DFT results

Crystal	System	Functional	Remark	Result
Ta(NMe2)5 adsorbed on Si(111), with one H on each top Si atom	associative (non-dissociative) adsorption at 0.87 nm⁻²	r2SCAN+rVV10	not checked against measurements	adsorption energy (negative if bound) -0.57 eV
AsH2(tBu) adsorbed on hydroxylated α-Al2O3(0001), with 15.3 bridging OH per nm²	coverage 0.73 per nm², intact	HSE06-D3//r2SCAN+rVV10	not checked against measurements	adsorption energy (negative if bound) -0.62 eV
H2O2 adsorbed on fluorinated monoclinic ZrO2(-111), with 18.0 F per nm²	coverage 0.75 per nm², intact	r2SCAN+rVV10	not checked against measurements; the surface is metastable, as it has a lower form; a bond of the surface opens	adsorption energy (negative if bound) -1.08 eV
CoCp2 adsorbed on α-cristobalite SiO2(101) with 4.9 Si-CH3 per nm²	associative (non-dissociative) adsorption at 0.61 nm⁻²	ωB97M-V//r2SCAN+rVV10	not checked against measurements	adsorption energy (negative if bound) -0.62 eV
ZrCp(NMe2)3 adsorbed on bare RuAl(110)	associative (non-dissociative) adsorption at 1.00 nm⁻²	vdW-DF2	the same calculation in r2SCAN+rVV10 missed its lab check	adsorption energy (negative if bound) -1.07 eV
tBuSH adsorbed on bare Cu(111)	associative (non-dissociative) adsorption at 1.14 nm⁻²	r2SCAN+rVV10	this method missed its lab check	adsorption energy (negative if bound) -1.02 eV
EtSH adsorbed on hydroxylated bixbyite Y2O3(111), with 3.1 bridging OH per nm²	associative (non-dissociative) adsorption at 0.52 nm⁻²	RPBE-D3//r2SCAN+rVV10	not checked against measurements; at best metastable, as a reacted form is lower in r2SCAN+rVV10	adsorption energy (negative if bound) -0.74 eV
F adatom on the Mo(110) surface with an initial B areal density of 23.2 nm⁻²	supercell area of 1.12 nm²	optB88-vdW//rev-vdW-DF2	the same calculation in rev-vdW-DF2 missed its lab check on clean surfaces	adsorption energy (negative if bound) -5.02 eV; change in adsorption energy from the clean surface (positive if weaker) 0.15 eV
cyclo[CH2CH2CH2CH2CH2] adsorbed on Si-terminated TiSi(210) (axes b < c < a)	-	optB88-vdW//rev-vdW-DF2	the same calculation in rev-vdW-DF2 missed its lab check	adsorption energy (negative if bound) -0.63 eV; formation energy (against CH4(g) and H2(g)) 2.85 eV
c-CH(CH2CH3)CH2CH2CH2CH2/Ru(10-15)	-	r2SCAN+rVV10//rev-vdW-DF2	the same calculation in rev-vdW-DF2 missed its lab check	adsorption energy (negative if bound) -1.38 eV; formation energy (against CH4(g) and H2(g)) 3.89 eV
H2 adsorbed on Si-terminated CoSi2(111) precovered with 2.0 Co(Cp) per nm²	1.49 nm² cell	RPBE//rev-vdW-DF2	the same calculation in rev-vdW-DF2 missed its lab check on clean surfaces	adsorption energy (negative if bound) 0.02 eV
CH3CCH adsorbed on W(110)	-	rev-vdW-DF2	this method missed its lab check	adsorption energy (negative if bound) -4.42 eV; formation energy (against CH4(g) and H2(g)) 0.42 eV